Calculations on W substituting for Si at the coincidence interface of tetragonal WSi2(110) with Ta-terminated WC-type TaN(0001) (one antisite atom per 0.71 nm², matched at 4:9 surface cells, rotated by 0.2°, TaN strained by 3.1% and 2.3%) with DFT (r2SCAN) (remark: this method missed its lab check; an idealized interface, with no sites tried inside the TaN; the host has moments that may be an artifact; the conductor would break within itself first) yield a work-of-separation change per antisite atom, Rice–Wang, TaN fracture surface (embrittling if negative) of 1.80 eV and a ΔW_sep per area (antisite on the TaN fracture surface) of 0.41 J m-2. Calculations on vacancy-compensated Gd-doped Pca2₁ HfO2, Gd on 6.25% of cation sites and vacancies on 1.56% of O sites ((001) epitaxial film, biaxial strain of -2%, alloy modelled by one Hf30Gd2O63 SQS, spatially uniform switching where the spacer layers turn polar and the polar layers turn into spacers) with r²SCAN+rVV10 (remark: this method missed its lab check; real films switch at far lower fields) yield an ideal coercive field from the steepest point of the switching energy profile, forward of 15.2 MV/cm and an intrinsic switching field from the maximum slope of the energy path, backward of 10.5 MV/cm. Calculations on the complex formed by Al-site B and Al-site Zr in aluminum nitride (AlN) (charge 0, spin 1/2, about C1 symmetry, nucleus: Al with 4 N at 1.85 to 1.90 Å, 3.25 Å from the atom with the most spin) with DD-PBE0 on HSE06 geometries (remark: the isotropic part lacks core polarization) yield a ²⁷Al isotropic hyperfine coupling constant of 31.8 MHz and an axial part b of the aluminum-27 hyperfine interaction (A∥ = A_iso + 2b) of 1.83 MHz. With PBEsol ΔSCF on r²SCAN+rVV10 geometries, we obtain for a Cl atom (bonded to Zr of the surface; one of 2 alike) of reacted PCl3 (split into ClP (on O) and 2 × Cl (on Zr)) on ZrO2(-111) (monoclinic, hydroxylated, bridging OH at 4.5 nm⁻²) (surface concentration Γ = 0.75 nm⁻²) (remark: its lab check passed, but had no case like this; other products may be lower) an E_B(Cl 2p3/2) (adsorbate-free surface E_vac = 0, calibrated to one experimental line) of 202.21 eV. With r²SCAN + T-matrix and Boltzmann transport, we obtain for O-site Br in zinc indium gallium oxide (ZnInGaO4) in R3m (ordered cell, site: O (nearest neighbors 1 Ga, 3 Zn), charge state: +1, defect conc.: 1e20 cm^-3, carrier scattering excluded, directional avg.) (remark: this method missed its lab check on dopants that give free carriers; the defect's scattering is probably a little low; the real, disordered material conducts heat much less well) a phonon thermal conductivity at 300 K with mean free paths limited to 20 nm by boundary scattering of 4.83 W m⁻¹ K⁻¹, a phonon thermal conductivity at 300 K with mean free paths limited to 100 nm by boundary scattering of 7.80 W m⁻¹ K⁻¹ and a phonon thermal conductivity at 300 K with mean free paths limited to 1000 nm by boundary scattering of 12.6 W m⁻¹ K⁻¹. Calculations on a Ga dangling bond (backed by three N) with Si in place of the Ga (charge 0; 0.5 Å into the Al0.25Ga0.75N from the interface at the metal face (0001) of Al0.25Ga0.75N; nearest its centre are Si at 0.0 Å, N at 1.9 Å and N at 1.9 Å) in a stack of SiO2/Al0.25Ga0.75N (polar faces) with PBEsol on HSE06 geometries (remark: atoms' shifts narrowly missed their lab check; one small model of the interface) yield a defect-induced Ga 2p core-level binding-energy shift without final-state effects, for an individual atom 3.2 Å from the defect centre of 0.12 eV, a defect-induced O 1s core-level binding-energy shift without final-state effects, for an individual atom 3.2 Å from the defect centre of 0.22 eV, a change in Al 2p binding energy on introducing the defect (initial-state model, single atom, lower in value of 2 kinds of site 3.3 Å from the defect centre) of 0.05 eV, an initial-state ΔBE(Al 2p) due to the defect (single atom, higher ΔBE of 2 site types 3.3 Å from defect center) of 0.14 eV, an initial-state ΔBE(Ga 2p) due to the defect (avg. of 2 atoms, 3.3 Å from defect center) of 0.05 eV and a defect-induced N 1s core-level binding-energy shift without final-state effects, for an individual atom 3.4 Å from the defect centre of -0.06 eV. With r²SCAN+rVV10, we obtain for the band of the O-H stretch of weakly hydrogen-bonded OH bonded to Mg and Si (one mode per cell) at the reacting site after the step Mg-O-H* + HfCl4 → Mg-O-HfCl3* + HCl (earlier: MgCp2 binds at O-H and loses Cp as CpH, then H2O replaces the grafted group's Cp with OH, releasing CpH) on SiO2(101) (α-cristobalite, 4.9 single silanols/nm²) (A_cell = 1.6 nm²) (remark: such values missed their lab check in r2SCAN+rVV10; the product may have lower forms) a harmonic frequency of 3589 cm⁻¹ and a harmonic band position after H → D exchange of 2613 cm⁻¹. Calculations on O-site As in bixbyite In2O3 in Ia-3 (spin magnetic moments of 1 and 0 μB in charge states +2 and +1, respectively) with DD-r²SCAN (remark: it has rearranged away from the named sites; one charge is never the lowest (negative U); such barriers missed their lab check, and real ones can be far lower) yield a classical electron capture barrier at charge +2 from the configuration coordinate diagram of 0.13 eV and a Marcus barrier height for electron trapping at the defect with charge +2 of 0.14 eV.